| formula | space group | case | theory | remark | result |
|---|---|---|---|---|---|
| Sn-doped InGaZnO4 (R3m, 25% of In sites substituted, 3.1×10²¹ cm⁻³) | - | crystal with Ga and Zn in separate layers, periodic array of neutral dopants, at the undoped r2SCAN lattice, no spin-orbit coupling | TASK on r2SCAN geometries | not checked against measurements; the Fermi level is uncertain | Fermi level above the conduction band edge 1.893 eV |
| γ-TiCu | P4/nmm, no. 129 | - | r2SCAN | not checked against measurements | share of the Fermi surface area (open sheets) 100 % |
| polar orthorhombic (Pca21) HfO2 with Zr on 50% of the cation sites, with the dopants filling adjacent cation planes in turn, normal to the polar phase's c axis | - | stress-free, Hf16Zr16O64 cell, uniform polarization reversal with the polar and spacer layers swapping roles | PBEsol | the same calculation in r2SCAN+rVV10 missed its lab check; another path to the same state is lower; real films switch at far lower fields | intrinsic coercive field from the path's steepest slope (forward) 16.7 MV/cm; intrinsic coercive field from the path's steepest slope (backward) 16.6 MV/cm |
| amorphous InGaZnO4 (a-InGaZnO4) | - | O atom (bonded to 1 In, 1 Ga and 2 Zn; to 2 In, 1 Ga and 1 Zn without the defect; 2.69 Å from the defect) at interstitial H (charge -1; as a hydroxyl; nearest metals Zn at 2.4 Å, Ga at 2.7 Å, In at 2.8 Å, In at 2.9 Å and Zn at 3.3 Å) | LAK on r2SCAN geometries | such values missed their lab check; a learned potential made the glass; metals trap two of the electrons, and in HSE06 such forms are almost never as stable as charge +1; includes a lasting rearrangement of the glass | quadrupole coupling C_Q of ¹⁷O -2.89 MHz |